| Crystal | Case | Method | Shortest C-Mo distance (adsorbate C, surface Mo) [angstrom] | Shortest H-Mo distance (adsorbate H, surface Mo) [angstrom] | Shortest O-Mo distance (adsorbate O, surface Mo) [angstrom] | d_max(C-H) within the adsorbate [angstrom] | C–C bond length in the adsorbate [angstrom] | C–O bond length in the adsorbate [angstrom] |
|---|---|---|---|---|---|---|---|---|
| CH3CHOH adsorbed on Mo(110) precovered with 1.7 C6H6 per nm² | 1.75 nm² cell | rev-vdW-DF2 | 2.34 | 2.11 | 2.26 | 1.15 | 1.52 | 1.50 |